Computed values

compound  symmetry  functional  result
1.2% compressively strained MgO/NiO/MgO/Pd(100) heterostructure  -  PBE+U  surface work function 3.51 eV; ordering energy 111 meV; stress–thickness product σf·tf -29.5 N/m; W_sep 0.678 J/m^2
BaSrO2  P4/nmm  r²SCAN  total magnetic moment per atom 0.00 μB per atom
Ni4Sb  C2/m  r²SCAN  decomposition energy ΔEd (compound minus competing phases) 48 meV per atom; DOS(EF) 0.83 per eV per atom
YRhZn  Pnma  r2SCAN+rVV10  formation energy per atom -0.74 eV atom⁻¹